Compound & Case & Theory & Remark & Transition level above valence band of amorphous InGaZnO4 (+2/+1) [eV] \\
\hline
an O vacancy near the interface of amorphous SiO2 on amorphous InGaZnO4 & 2.2 Å into the amorphous InGaZnO4 from interface 2 & HISS & one site in one model; one charge is only metastable; the glass itself may hold the carrier; the defect moves or rebonds away from this site; an unsure charge correction; a lower structure may be missing; the same calculation in HSE06 missed its lab check & 3.99 \\
O vacancy with added NH near the interface of amorphous Al$_{2}$O$_{3}$ on amorphous InGaZnO$_{4}$ & depth in a-InGaZnO$_{4}$ = 1.5 Å, relative to interface 1 & DFT-HSE06 & one site in one model; one charge is only metastable; the glass itself may hold the carrier; this method missed its lab check & 2.99 \\